r2SCAN meta-GGA run on VNiGa (F-43m) finished: heat of formation = -0.25 eV/atom
r2SCAN meta-GGA run on MnRuSn (Cmcm) finished: magnetic moment = 0.00 Bohr magnetons per atom
r2SCAN meta-GGA run on CoMn2GeTe2 (P6_3/mmc) (remark: the magnetic order is undecided) finished: magnetic moment = 1.38 Bohr magnetons per atom
r²SCAN+rVV10 run on As2S3 (Pmn21) finished: density = 3.11 g/cm3, energy relative to competing phases = 21 meV/atom, atomisation energy per atom = 3.22 eV/atom; vs measured: As2S3 (auripigment (orpiment), P21/c): density 3.49 g/cm³; As2S3 (phase not stated): cohesive energy 3.32 eV per atom (heats of formation)